DFT results

When tetragonal Cu3BS4 [I-42m] (compare: mixture) is calculated with BEEF-vdW against the same mixture relaxed again, the E(compound) − E(competing-phase mixture) in BEEF-vdW is -19 meV atom⁻¹.

When Ta5N6 [P63/mcm] (compare: mixture) is calculated with BEEF-vdW against the same mixture relaxed again, the E(compound) − E(competing-phase mixture) in BEEF-vdW is 11 meV atom⁻¹.